Calculated properties

* NH₂NH(a) → NHNH(a) + H(a) on the Ru(0001) facet: harmonic transition-state theory on r2SCAN+rVV10//rev-vdW-DF2 (remark: the same calculation in rev-vdW-DF2 missed its lab check on barriers) log10 k_fwd (s⁻¹) at 200 °C 1.8, log10 k_fwd (s⁻¹) at 300 °C 3.9, log10 k_fwd (s⁻¹) at 400 °C 5.4, log10 of the backward rate constant in site⁻¹ s⁻¹ at 300 °C and unit coverages 1.6
* cleavage of hydrogen from surface-bound SiH₂CH₃, with SiHCH₃ and H both staying adsorbed, on CoSi₂(111) terminated by silicon: harmonic transition-state theory on optB88-vdW//rev-vdW-DF2 (remark: the same calculation in rev-vdW-DF2 missed its lab check on barriers) log10 k_fwd (s⁻¹) at 200 °C 10.6, log10 k_fwd (s⁻¹) at 300 °C 10.9, log10 k_fwd (s⁻¹) at 400 °C 11.1, log10 of the backward rate constant in site⁻¹ s⁻¹ at 300 °C and unit coverages 8.4